Calculated properties

Crystal	Case	Theory	Remark	Result
low-cristobalite SiO2(101) with 4.9 NH2 per square nanometre	etch step (*O)3Si(NH2) + HCl(g) → (*O)3SiCl + NH3(g) (HCl replacing NH2), 1.63 nm² cell	HSE06-D3(BJ)//r²SCAN+rVV10 with a ωB97M-V cluster correction	r2SCAN+rVV10 missed its lab check on barriers; a higher saddle may lie on the way; a lower path may exist; the saddle covers only a later part of the step; the surface is metastable, as it has a lower form	barrier height relative to the separated reactants 0.47 eV
hydrogenated amorphous SiC with 42 atomic percent hydrogen (simulated as Si40C44H60)	reaction Si-C + H2S → Si-SH + H-C of one molecule with one Si-C bond, at one 1.89 Å bond picked for a low product, with the attacked Si bonded to 4 C, and the leaving C to 1 H and 3 Si at angles of 84°, 113° and 116° to the bond	r²SCAN on r²SCAN+rVV10 geometries	barely checked against measurements; the glass is a bond-switching model; probably about 0.2 eV too low, to judge by coupled cluster on molecules; the highest of 2 saddles	ETS (vs. free gas + empty glass) 2.28 eV; ΔE‡ relative to the molecule's lowest minimum beside the bond 1.76 eV
Si(100)-(2×1), with one Cl on each dimer atom	etch step (*Si)2(*SiCl)SiCl + Br(g) → Si-Br-Si, with the radical bridging the two atoms whose bond has parted (Br• breaking the Si-Si dimer bond), 1.18 nm² cell	HSE06-D3(BJ)//r²SCAN+rVV10	this method missed its lab check on barriers; a barrierless path may exist; other bonds change too; semilocal DFT tends to lower or remove radicals' barriers; the path was followed in a higher electronic state; the saddle covers only part of the step; without the halogen atom's spin-orbit coupling	TS energy relative to separated reactants 0.02 eV
amorphous hydrogenated silicon with 10 at.% hydrogen content (simulated as H12Si108)	reaction Si-H + HCl → Si-Cl + H2 of one molecule with one Si-H bond, at one 1.49 Å bond picked as typical, with the attacked Si bonded to 2 H and 2 Si, and the leaving H to 1 Si	PBE0-D3(BJ) on r²SCAN+rVV10 geometries	barely checked against measurements; a learned potential made the glass; some cells of the glass have a lower form; probably about 0.2 eV too low, to judge by coupled cluster on molecules	ETS (vs. free gas + empty glass) 1.43 eV
hydrogenated amorphous carbon (a-C:H) with 36% H (modelled as C96H54)	reaction C-C + HBr → C-Br + H-C of one molecule with one C-C bond, at one 1.58 Å bond picked for a low transition state, with the attacked C bonded to 1 H and 2 C, and the leaving C to 4 C at angles of 91°, 113° and 133° to the bond	r²SCAN+rVV10	barely checked against measurements; the glass is a bond-switching model; probably about 0.2 eV too low, to judge by coupled cluster on molecules; the highest of 2 saddles	ETS (vs. free gas + empty glass) 0.23 eV; ΔE‡ relative to the molecule's lowest minimum beside the bond 0.75 eV